Crystal; Space group; System; Theory; Remark; Step dipole moment per period (positive if it lowers the work function) [D]
RuAl; Pm-3m, no. 221; step edge parallel to [1-11] between (110) terraces, unreconstructed, one layer high, from the vicinal (6 5 -1) surface with terraces 13.4 Å wide; DFT-PBEsol; such dipoles came out smaller than the few measured ones; 0.084